## clean Pt(111), reaction Ru(tmm)(CO)3 → C7H5O3Ru* + H* (by C-H scission; Ru(tmm)(CO)3 = tricarbonyl(trimethylenemethane)ruthenium), supercell area of 1.07 nm²
rev-vdW-DF2//r2SCAN+rVV10 results
remark: not checked against measurements; its electronic state is in doubt
reaction energy (from the separated reactants to the adsorbed products): -2.88 eV

## amorphous Al2O3 with 7.2 OH per nm², reaction [C6H6N]* + MoOF4 → F* + [C6H6N]MoOF3 at a full inhibitor layer of aniline (bound by aniline + OH* → C6H6N* + H2O; 4.5 per nm²), less one molecule per cell,, 1.11 nm² cell
HSE06-D3(BJ)//r2SCAN+rVV10 results
remark: not checked against measurements; one patch of a glass that a learned potential made; the slab has a lower form
reaction energy (from the separated reactants to the separated products): -0.07 eV

## otherwise clean Ge(001)-2×1 with one B atom at the other end of the first atom's dimer, reaction H* + H* → H2(g) (recombinative desorption) at neighbouring atoms of two dimers in one row (Ge-H and Ge-H), surface supercell of 2.56 nm²
r2SCAN+rVV10 results
remark: not checked against measurements
reaction energy (to the separated products): 1.09 eV
reaction energy (to the adsorbed products, before desorption): 1.05 eV
desorption energy of the gaseous product: 0.03 eV

## Si<sub>2</sub>N<sub>2</sub>O (amorphous), reaction Si-O + H2O → Si-OH + H-O of one molecule with one Si-O bond, lowest among the bonds of this kind examined
rev-vdW-DF2 on r2SCAN+rVV10 geometries results
remark: the same calculation in r2SCAN+rVV10 missed its lab check on reaction energies; a learned potential made the glass
reaction energy (from the free gas and the empty glass, negative if favourable): -0.70 eV